formula, space group, functional, atomic volume [Å^3/atom]
triclinic Fe1 Li2 O12 W3, "P-1, No. 2", r2SCAN+U, 10.8
rhombohedral F24 In3 Li2 Na1 Rh4, "R-3, No. 148", r2SCAN meta-GGA, 12.6
cubic cesium potassium antimonide, -, r2SCAN+rVV10, 39.0
triclinic Cu12 Ge5 Pb1 S24 Zn6, "P1, No. 1", r2SCANh, 18.9